In experiments on unstrained CdCr2S4 (spinel, Fd-3m), the density is 4.23 g/cm³ (experimental density).
Task: estimate the PBE result for spinel cadmium thiochromite (-1% biaxial strain in the (001) plane).
Answer: density 4.211 g/cm³, mean distance to the nearest neighbour 2.428 Å, shortest distance from Cr to its first shell of neighbours 2.414 Å, longest distance from Cr to its first shell of neighbours 2.427 Å and strain normal to the (001) plane 1.205 %

Measurements on Y2O3 (cubic, Ia-3) find a density of 5 g/cm³ (theoretical density, X-ray and pycnometer).
Q: What does PBEsol give for yttrium(III) oxide (R-3c)?
A: The density is 5.254 g/cm³, the mean distance to the nearest neighbour is 2.223 Å, the lattice constant a is 5.753 Å, the lattice constant c is 14.94 Å and the mean distance from the Y site to its 6 nearest neighbours is 2.279 Å.

Q: What does PBEsol give for TiNbCo4 (F-43m) (-3% biaxial strain in the (110) plane)?
A: The density is 9.073 g/cm³, the mean distance to the nearest neighbour is 2.390 Å, the shortest distance from Co to its first shell of neighbours is 2.253 Å, the longest distance from Co to its first shell of neighbours is 2.400 Å and the strain normal to the (110) plane is 2.385 %.

Experiment gives unstrained BeS (ZnS type, F-43m) a density of 2.36 g/cm³.
Task: estimate the r2SCAN result for zinc-blende BeS (F-43m) (+0.75% uniaxial strain along [001]).
Answer: density 2.350 g/cm³, mean distance to the nearest neighbour 2.112 Å, shortest distance from Be to its first shell of neighbours 2.112 Å, longest distance from Be to its first shell of neighbours 2.112 Å and mean transverse strain -0.207 %